formula & symmetry & case & theory & ΔE$_{sub}$ [eV] \\
\hline
wurtzite AlN & P63mc & Br substituting for N, 1 in 36 & PBEsol & 8.6 \\